Compound  Symmetry  Functional  Remark  Total magnetic moment per atom [μB/atom]
TiMg2S4  Cmmm  r2SCAN  -  0.00
Au3Ni2Y  F-43m  r2SCAN  -  0.00
SnOS  Pnma  r²SCAN+rVV10  -  0.00
K2O  Pnma  r2SCAN  -  0.00
Cr2Hf  Fd-3m  r²SCAN+rVV10  -  0.00
La2SiN2S2  Pmmn  r²SCAN+rVV10  -  0.00
Ca5MgFe4C12O36  P-1  r2SCAN  -  0.00
TiNiTe4  P4/nbm  r²SCAN+rVV10  the magnetic order is undecided  0.01
Nb2Te3  C2/m  r²SCAN+rVV10  -  0.00
Ga2Fe2Te5  P-1  r²SCAN+rVV10  -  0.00
SiTeSe  C2/m  r²SCAN+rVV10  -  0.00
VAg2CO2F6  P-1  r²SCANh  the magnetic order is undecided  0.00
Ba3CaGeN4  P212121  r2SCAN  -  0.00
IrOsB2  P-6m2  r2SCAN  -  0.00
NbCu2O3  P6/mmm  r2SCAN  -  0.00
WSc  Fd-3m  r2SCAN  -  0.00
Li4O  P6/mmm  r2SCAN  -  0.00
CoFeSb2  P-3m1  r2SCAN  -  0.00
Pt3Sc3Si2  Cmcm  r2SCAN  -  0.00
OsSb2O7  Pnna  r²SCAN+rVV10  -  0.00
IrCoO3  Pmn21  r²SCAN+U  -  0.00
MgLi2As2  R-3m  r²SCAN+rVV10  -  0.00
Pd2NbYSe5  P4/mmm  r²SCAN+rVV10  -  0.00
Ti5Si2O  P21/m  r2SCAN  the magnetic order is undecided  0.00